DFT results

At the DFT-PBEsol level, Y3UBi4 (Pm-3m) shows a mixing energy relative to UBi and YBi in the Fm3̄m structure of 10.44 meV/atom, a Poisson's ratio (Voigt–Reuss–Hill average) of 0.292, a polycrystalline longitudinal sound velocity of 3.305 km s⁻¹, a transverse sound velocity v_t of the polycrystalline aggregate of 1.792 km s⁻¹ and a Debye temperature Θ_D from the average sound velocity of 190.8 K.